formula, system, method, remark, result
OH-terminated amorphous HfO2 (6.7 OH nm⁻²), "reaction O-H* + HfCp(NMe2)3 → O-Hf(C5H5)(NMe2)2* + HNMe2 (HfCp(NMe2)3 = (cyclopentadienyl)tris(dimethylamido)hafnium) at a full inhibitor layer of 1,3-dimethylimidazol-2-ylidene (bound by IMe + H* → C5H9N2*; 0.8 per nm²), 1.19 nm² supercell", r2SCAN+rVV10, not checked against measurements; one patch of a glass that a learned potential made; the top may be a constrained point on the way into the layer, "energy of the transition state with respect to the separated reactants -1.00 eV; shift of the transition-state energy by the inhibitor, inhibited less uninhibited surface, each at its best site 0.73 eV"
bare TiN(100), "reaction [C4H7O]* + Ru(EtCp)(dmpd) → dmpd* + [C4H7O]Ru(EtCp)* (Ru(EtCp)(dmpd) = (2,4-dimethylpentadienyl)(ethylcyclopentadienyl)ruthenium) at a full inhibitor layer of butanal (bound by butanal → C4H7O* + ½ H2; 5.6 per nm²), 1.78 nm² cell", r2SCAN+rVV10, "not checked against measurements; from a constrained structure, not a true saddle", energy of the transition state with respect to the separated reactants 5.62 eV; activation barrier from the adsorbed state 6.19 eV
organosilicate glass (SiCOH) with two methyl groups to three Si (modelled as Si27C18O45H54), "reaction Si-O + HCl → Si-Cl + H-O of one molecule with one Si-O bond, at one 1.63 Å bond picked for a low transition state, with the attacked Si bonded to 3 O and 1 C, and the leaving O to 2 Si at an angle of 140° to the bond", PBE0-D3(BJ) on r2SCAN+rVV10 geometries, "barely checked against measurements; the glass is a bond-switching model; probably about 0.2 eV too low, to judge by coupled cluster on molecules", transition-state energy relative to the gas-phase molecule and pristine glass 0.84 eV; energy barrier relative to the most stable pre-reaction complex at the bond 1.20 eV
OH-terminated amorphous SiO2 (4.1 OH nm⁻²), "reaction O-[C4H12NSi]* + Hf(NEtMe)4 → O-Hf(NEtMe)3* + [C4H12NSi]NEtMe (Hf(NEtMe)4 = tetrakis(ethylmethylamido)hafnium) at a full inhibitor layer of bis(dimethylamino)dimethylsilane (bound by SiMe2(NMe2)2 + H* → SiC4H12N* + C2H7N; 2.1 per nm²), 1.45 nm² supercell", ωB97M-V//r2SCAN+rVV10, not checked against measurements; an unconfirmed saddle; one patch of a glass that a learned potential made; the slab has a lower form, energy of the transition state with respect to the separated reactants 1.25 eV; activation barrier from the adsorbed state 2.14 eV
amorphous Si3N4 surface with 4.3 NH2 nm⁻² and 4.3 NH nm⁻², "reaction [C2H3O2]* + Hf(MeCp)2Me(OMe) → Me* + [C2H3O2]Hf(MeCp)2(OMe) (Hf(MeCp)2Me(OMe) = methoxo(methyl)bis(methylcyclopentadienyl)hafnium) at a full inhibitor layer of acetic acid (bound by AcOH + NH2* → C2H3O2* + NH3; 4.3 per nm²), less one molecule per cell,, 1.16 nm² supercell", HSE06-D3(BJ)//r2SCAN+rVV10, not checked against measurements; an unconfirmed saddle; its edge-sharing tetrahedra may be unusually reactive; one patch of a glass that a learned potential made; the slab has a lower form, energy of the transition state with respect to the separated reactants 1.26 eV; activation barrier from the adsorbed state 2.37 eV
clean (0001) facet of Ru, "reaction [C5H14NSi]* + Hf(NMe2)4 → NMe2* + [C5H14NSi]Hf(NMe2)3* (Hf(NMe2)4 = tetrakis(dimethylamido)hafnium) at a full inhibitor layer of (dimethylamino)trimethylsilane (bound by SiMe3(NMe2) → SiC5H14N* + ½ H2; 1.9 per nm²), 1.57 nm² supercell", r2SCAN+rVV10, "not checked against measurements; from a constrained structure, not a true saddle", energy of the transition state with respect to the separated reactants 1.30 eV; activation barrier from the adsorbed state 2.00 eV
hydrogenated amorphous silicon carbonitride (SiCN:H) with 39% H (modelled as Si36N22C28H54), "reaction Si-CH3 + H2S → Si-SH + CH4 of one molecule with one Si-CH3 bond, at one 1.87 Å bond picked for a low product, with the attacked Si bonded to 2 N and 2 C, and the leaving C to 3 H and 1 Si at angles of 109°, 110° and 114° to the bond", PBE0-D3(BJ) on r2SCAN+rVV10 geometries, "barely checked against measurements; the glass is a bond-switching model; other bonds change too; probably about 0.2 eV too low, to judge by coupled cluster on molecules", transition-state energy relative to the gas-phase molecule and pristine glass 1.74 eV; energy barrier relative to the most stable pre-reaction complex at the bond 2.04 eV
clean (0001) facet of Co, "reaction Ru(EtCp)(NC4H4) → Ru(EtCp)* + NC4H4* (Ru(EtCp)(NC4H4) = (ethylcyclopentadienyl)(pyrrolyl)ruthenium), 0.84 nm² supercell", optB88-vdW//r2SCAN+rVV10, "r2SCAN+rVV10 missed its lab check on barriers; from a constrained structure, not a true saddle", energy of the transition state with respect to the separated reactants -1.88 eV